Computed values

compound; space group; case; method; result
FeCo₂Ga; Fm3̄m, #225; (110) slab, 8.0 Å thick film; rev-vdW-DF2; "density of electronic states g(E) within roughly 0.2 eV on either side of the Fermi level 0.749 states/eV per atom; maximum site-projected spin moment 2.717 μB"
C14 YOs₂; -; Ca_Y center, with 25% calcium; DFT (LDA); density of electronic states g(E) within roughly 0.4 eV on either side of the Fermi level 0.945 states/eV per atom